Computed values

| Formula | System | Method | Remark | Result |
|---|---|---|---|---|
| α-cristobalite SiO2(101) with 4.9 single Si-OH groups per nm² | reaction O-Co(iPr-amd)* + H2S → O-Co(SH)* + HiPr-amd (co-reactant's ligand exchange; following O-H* + Co(iPr-amd)2 → O-Co(iPr-amd)* + HiPr-amd; the grafted Co is bonded to one O and one OH of the surface; iPr-amd = N,N'-diisopropylacetamidinato), 1.63 nm² surface cell | HSE06-D3(BJ)//r²SCAN+rVV10 | not checked against measurements; the reference surface isn't in its lowest form; the reference surface relaxed to a lower form | precursor-state adsorption energy before reaction (negative = bound) -0.53 eV; net reaction energy including product desorption, from separated reactants to separated products 0.31 eV; energy change from the separated reactants to the separated products, at the energetically preferred site found 0.27 eV; reaction energy ΔE, separated reactants → adsorbed products (before desorption) -0.96 eV; E_des of the gaseous product 1.27 eV |
| Ge(100)(2×1) with two F atoms per dimer (one on each Ge) | etch step F2(g) → F (on a further Ge and a further Ge) + F (on the site's neighbour Ge), with the surface's Ge-Ge parted (the first reaction of F2 near the Ge-Ge back bond of (*Ge)2(*GeF)GeF), 1.28 nm² surface cell | HSE06-D3(BJ)//r²SCAN+rVV10 | not checked against measurements | adsorption energy of the pre-reaction complex (negative if exothermic) -0.03 eV; reaction energy from separated reactants to product -4.39 eV |